Simulation summary

compound & symmetry & case & method & remark & result & lab value \\
\hline
Sn2BaRb2Se4(100) & C2/m, no. 12 & 8.1 Å thick film & WC & - & ionization energy 4.74 eV & - \\
CrAl7 & Fm-3m & neutral Al vacancy (next to 10 Al and 2 Cr), 32-atom cell & hybrid DFT (HSE06) & doubtful & total spin moment per cell 15.06 μB & - \\
Li2O & Fm-3m & - & GW (G0W0@PBE) & - & calculated band-gap energy 7.07 eV & band gap = 8.0 eV (single crystal) \\
Hf5Se9Te & P3m1, no. 156 & Sb dopant on a Se site (Sb(Se)) (site 1 of 9), 1/27 substitution & optB88-vdW & doubtful: it includes the strain energy of another functional's geometry & substitution energy E_sub 2.69 eV & - \\
Sn3Pb3S4TeSe & Cm, no. 8 & - & DFT-PBEsol & - & volume 26.3 Å^3/atom & - \\
SnMo6Se8 Chevrel phase & - & As dopant on a Sn site (As(Sn)), 1/4 substitution & hybrid DFT (HSE06) & doubtful: the cells may differ in a second way, such as a distortion that only some of them made, so their differences needn't come from the stated change & density of states within about 0.4 eV of the Fermi energy 0.244 states/eV per atom & - \\
NbTaK2O6 & Imm2, no. 44 & neutral O vacancy (V(O)) (site 2 of 3), 30 atoms/cell & DFT (r2SCAN) & - & avg. 1NN radial relaxation around the defect (+ outward, − inward) 0.053 angstrom; maximum host-atom displacement 0.118 angstrom & - \\
Rh7Sc4Ge6 & Im-3m, no. 229 & Nb dopant on a Sc site (Nb(Sc)), 1/8 substitution & DFT (r2SCAN) & - & lattice constant a 8.108 angstrom; mean dopant–neighbour distance over the 12 closest atoms 2.869 angstrom; volume change per atom -0.520 % & - \\
NbCrCa2O6(010) & P21/c, no. 14 & 5.5 Å thick film & DFT (r2SCAN) & not the ground state & CBM depth below vacuum 2.62 eV & - \\
TiGeO4 & Pmmm, no. 47 & N dopant on an O site (N(O)) (next to 3 Ge), 6.25% N-doped & hybrid DFT (HSE06) & - & lattice constant a 2.906 angstrom; b-axis lattice constant 6.398 angstrom; c 6.390 angstrom; mean dopant–neighbour distance over the 3 closest atoms 1.955 angstrom; volume change per atom 0.849 % & - \\
ZnCd7Se5Te3 & P3m1, no. 156 & Bi dopant on a Se site (Bi(Se)) (site 3 of 5), 1/15 substitution & DFT (r2SCAN) & - & lattice constant a 4.411 angstrom; c 29.18 angstrom; mean dopant–neighbour distance over the 4 closest atoms 2.832 angstrom; volume change per atom 1.086 % & - \\
In4Rh5Mn(110) & P4/mmm, no. 123 & 8.9 Å thick film & HSE03 & - & vacuum work function 4.51 eV & - \\
Pt6MnMg5 & Immm, no. 71 & - & DFT-PBEsol & - & density of states within about 0.4 eV of the Fermi energy 0.273 states/eV per atom; spin polarization near the Fermi level -0.71 %; Voigt–Reuss–Hill shear modulus 67.34 GPa; E_Hill 174.9 GPa; largest local magnetic moment (spin contribution) 3.841 μB; Poisson's ratio from the Hill-averaged bulk and shear moduli 0.299 & - \\
Zn6Ni5Ir(010) & Cmmm, no. 65 & 12.2 Å thick film & DFT-PBEsol & - & surface energy σ 1.82 J/m2 & - \\
Sr6ZrO8 & Fm-3m & P substituting for O (6-fold site), 6.25% P & hybrid DFT (HSE06) & - & calculated maximum bandgap in the neighbourhood of the Fermi energy 2.474 eV; total spin moment per cell 1 μB; largest local magnetic moment (spin contribution) 0.333 μB & - \\
zinc metasilicate (ZnSiO3) & R3m, no. 160 & (11-20) surface, 11.0 Å thick film & DFT-PBEsol & - & CBM depth below vacuum 4.24 eV & - \\